Calculated properties

Task: estimate the r²SCAN+rVV10 result for PdS2 (C2/c).
Answer: net moment 0.00 μB/atom

Q: What does r²SCAN+rVV10 give for a neutral O vacancy defect in Na$_3$BiO$_4$ (P2/c, no. 13)?
A: The change of the net moment by a vacancy is 0.00 μB.

Task: estimate the r2SCAN result for CeCo2P2 (P4/nmm) (remark: the magnetic order is undecided).
Answer: net moment 0.00 μB/atom

Task: estimate the r2SCAN result for Y2Bi12SnRuO24 (R-3, rhombohedral).
Answer: shear modulus 29 GPa and Young's modulus 75 GPa

Q: What does HSE06 give for Ti$_{16}$Ge$_8$O$_{47}$Te (P1, no. 1)?
A: The calculated band gap is 3.72 eV.

Task: estimate the r2SCAN result for a Cu$_2$InBS$_4$(211) slab (I$\bar{4}$, no. 82) (remark: may be polar).
Answer: surface energy 0.55 J/m2

Task: estimate the G₀W₀@r²SCAN result for HgZn(SH)SCl (P2$_1$/m, no. 11).
Answer: calculated band gap by G0W0 3.09 eV

Q: What does r2SCAN give for Zr$_3$TiSb$_5$ (P6$_3$/mcm, no. 193)?
A: The volume is 22.6 Å³/atom.

Q: What does PBEsol give for a Ni$_2$TaSi(10$\bar{1}$6) slab (P6$_3$/mmc, no. 194) (treated as non-magnetic)?
A: The work function is 4.40 eV.

Q: What does HSE06 give for La$_2$MnHfW$_6$O$_{24}$ (P1, no. 1)?
A: The calculated band gap is 4.51 eV.

Q: What does RPBE against the same mixture relaxed again give for Ta$_6$W$_5$Sn$_2$ (P4/mmm, no. 123) (compare: mixture)?
A: The energy in RPBE above the mixture of its competing phases is 35 meV per atom.

Task: estimate the r2SCAN result for CsRb$_3$InHf$_2$ZrSbO$_{12}$ (P3m1, no. 156).
Answer: energy of formation -2.58 eV/atom